{"compound": "gaseous BH(NH2)2", "system": "name: diaminoborane", "method": "binary-encounter-Bethe (BEB) theory on Hartree-Fock orbitals with an ωB97M-V threshold", "remark": "not checked against measurements", "total ionization cross section at an incident electron energy of 10 eV [Å²]": 0.0690, "total ionization cross section at an incident electron energy of 12 eV [Å²]": 0.330, "total ionization cross section at an incident electron energy of 15 eV [Å²]": 1.01, "total ionization cross section at an incident electron energy of 20 eV [Å²]": 2.40, "total ionization cross section at an incident electron energy of 30 eV [Å²]": 4.72, "total ionization cross section at an incident electron energy of 50 eV [Å²]": 6.74}